DFT results

Calculations on an In atom (bonded to 5 O; to 4 O without the defect; 3.20 Å from the defect) at interstitial H (charge -1; as a hydroxyl; nearest metals Zn at 2.6 Å, In at 2.7 Å, Ga at 2.7 Å, Zn at 2.8 Å and Ga at 2.9 Å) in underdense amorphous InGaZnO₄ of density 4.75 g/cm³ with r²SCAN (remark: such values missed their lab check, which had only other elements; a learned potential made the glass; metals trap two of the electrons, and in HSE06 such forms are almost never as stable as charge +1; includes a lasting rearrangement of the glass) yield a ¹¹⁵In C_Q of -151 MHz and an asymmetry η_Q of the quadrupole coupling tensor of 0.50.